First-principles data

r²SCAN run on amorphous InGaZnO₄ with a low mass density of 4.75 g cm⁻³, O atom (bonded to 2 Ga and 1 Zn; 3.04 Å from the defect) at an O vacancy (charge 0; the missing O was bonded to 1 In, 1 Ga and 1 Zn; nearest metals Ga at 1.5 Å, In at 1.9 Å, Zn at 2.2 Å, Ga at 3.3 Å and Ga at 3.4 Å) (remark: not checked against measurements; a learned potential made the glass; with the core hole its sign may differ) finished: initial-state O 1s binding-energy shift (relative to its element's mean in the defect-free film) = -0.58 eV, initial-state O 1s binding-energy shift (relative to the same atom without the defect) = -0.08 eV